DFT results

According to r²SCAN+rVV10, rhombohedral RbLaO2(10-14) grown on cubic Li2S(110) has an interfacial work of separation of 0.67 J m⁻², a minimum atom–atom distance between film and substrate of 1.93 Å and an interface dipole Δ of -2.39 eV.
According to r²SCAN, PdCu3 on top of InAs(110) has an interfacial energy of 0.58 J m⁻².
According to r²SCAN+rVV10, NaCl-type PaN(100) grown on cubic BP(110) (remark: this method failed a lab check: work of separation) has an interfacial work of separation of 2.35 J m⁻².
At the r²SCAN+rVV10 level, a tetragonal AgAlSe2(101)/tetragonal AgGaS2(101) stack (remark: not checked against measurements) shows a valence band offset of AgAlSe2 with respect to AgGaS2 of 0.13 eV and a conduction band offset of AgAlSe2 with respect to AgGaS2 of 0.32 eV.
According to r²SCAN+rVV10 with HSE06 band edges, a tetragonal HgCdTe2(112) [zincblende (110)]/chalcopyrite AgInTe2(110) stack, coincidence cell 3 (remark: not checked against measurements) has a valence band offset of HgCdTe2 with respect to AgInTe2 of -0.02 eV and a conduction band offset of HgCdTe2 with respect to AgInTe2 of -0.39 eV.
At the HSE06 with spin–orbit coupling level, a Ga0.9375Al0.0625N/AlN heterostructure grown on AlN(0001) shows a conduction band offset of AlN with respect to Ga0.9375Al0.0625N of 1.345 eV, a computed band gap of Ga0.9375Al0.0625N of 3.453 eV and a computed band gap of AlN of 5.636 eV.
At the r²SCAN+rVV10 with HSE06 band edges level, a monoclinic HgCdO2(100)/trigonal Li2CeN2(0001) stack shows a valence band offset of HgCdO2 with respect to Li2CeN2 of -1.43 eV and a conduction band offset of HgCdO2 with respect to Li2CeN2 of -2.26 eV.
According to r²SCAN+rVV10 with HSE06 band edges, a cubic ZrO2(110)/zinc-blende BN(110) stack has a valence band offset of ZrO2 with respect to BN of -1.32 eV and a conduction band offset of ZrO2 with respect to BN of -2.12 eV.